Computed values

As2 Ca1 Ga1 Li1 in P3m1, trigonal
functional: PBE+D3
ΔEf: -0.84 eV atom⁻¹

alpha-berlinite (aluminum orthophosphate), +3.6% shear strain between [1-100] and [11-20]
functional: PET-OMAD-S (machine-learned potential)
strain energy: 1.360 meV/atom
τ_shear: 0.950 GPa